First-principles data

With PBE+D3(BJ), we obtain for W2TiVS5Te3 [Cm] an enthalpy of mixing ΔH_mix from the Cm end members W2V2S5Te3 and W2Ti2S5Te3 of 3.336 meV/atom.